First-principles data

CdAgBi [P6₃mc] by SevenNet-0 (machine-learned potential) (remark: without LO-TO splitting) => highest phonon wavenumber at q = 0 (without LO–TO splitting) 100 cm-1
ordered Mg₀.₂Cd₀.₂Zn₀.₆Se [Imm2] by PBEsol (remark: doubtful) => static dielectric constant ε0 10
InB₃N₄ [P-43m], +2% (111) biaxial strain, out-of-plane dimension fixed by TASK => calculated band-gap energy 4.3 eV
Ti2FeIr2PtAl2 [P-4m2] by MACE-MPA-0 (machine-learned potential) => stiffness matrix element C44 108.5 GPa, ν (Hill average) 0.327, longitudinal wave velocity of the polycrystalline aggregate 5.368 km s⁻¹, polycrystalline shear wave velocity 2.721 km s⁻¹, Debye characteristic temperature from elastic data 375.1 K
BaRh3B2 [P6/mmm], -1% biaxial strain in the (0001) plane by SevenNet-0 (machine-learned potential) => min. optical phonon freq. at Γ (imag. as negative) 65.44 cm-1
TaNb₂Te₆H₃ [Cm] by rVV10 (remark: doubtful) => hole effective mass (harmonic mean over directions) 0.444 m_0
NiB [I41/amd] by PET-OMat-S (machine-learned potential) => enthalpy of formation -0.2 eV per atom; vs experiment: NiB (orthorhombic, Cmcm): formation enthalpy = -46.4 kJ/mol (298 K)
SrLu2S4 [Fd-3m] by HSE06 => calculated lowest direct band-gap energy E_dir 3.717 eV
chalcopyrite Ga₀.₅Al₀.₅As [I-42d] by PET-MAD-S 1.6 (machine-learned potential) => V/N 23 Å^3/atom
SiP [R3m], uniaxially strained by +3% along [1-100], zero transverse strain by rev-vdW-DF2 => average nearest-neighbour interatomic distance 2.292 angstrom, minimum first-shell distance around Si 2.291 angstrom, maximum first-shell bond length around silicon 2.374 angstrom
TaCu [Cmcm], constrained to the TaIr lattice by PBEsol => DOS within ~0.2 eV of EF 1.131 states/eV per atom, Fermi-surface average of vF 2.402 10⁵ m/s, free-carrier plasma energy averaged over all directions 3.501 eV, direction-averaged ρλ 12.30 10⁻¹⁶ Ω m²
NiCuAl [Imma] by HSE06 => min. optical phonon freq. at Γ (imag. as negative) -118.8 cm-1
MgBeSe₂ [Cm] by vdW-DF3-opt1 (remark: doubtful: it includes the strain energy of another functional's geometry) => enthalpy of formation -1.0 eV per atom
SnTeSe [P1] by rVV10 => density 6.093 g/cc, average nearest-neighbour interatomic distance 2.899 angstrom, lattice parameter a 7.066 angstrom, unit-cell edge length b 7.073 angstrom, lattice parameter c 7.160 angstrom, average nearest-neighbor distance around Se (CN = 3) 2.865 angstrom
ScInZnSe3 [Cmcm] by OFR2 => V/N 24 Å^3/atom
LaPt₂Ge₂ [I4/mmm], constrained to the LaFe₂Ge₂ lattice by r²SCAN+SOC => DOS within ~0.2 eV of EF 0.635 states/eV per atom